DFT results

crystal, space group, case, method, result
Mn2Fe4Al3Sn3, Imm2, -, DFT (r2SCAN), net magnetic moment 1.12 μB/atom
V2Ni2PtPd, Pmm2, -, hybrid DFT (HSE06), density of states within about 0.4 eV of the Fermi level 0.583 states/eV per atom; highest zone-centre vibration of the computed cell 273.8 cm⁻¹; energy of mixing from V2Pt3Pd and V2Ni3Pd in the Pmm2 structure -13.54 meV/atom
BiRbK2F6, #146, +2% biaxial strain in the (11-20) plane, hybrid DFT (HSE06), theoretical band gap 6.25 eV
Zn2Au2LaB, #123, -, HSE12s, density of states within about 0.2 eV of the Fermi level 0.519 states/eV per atom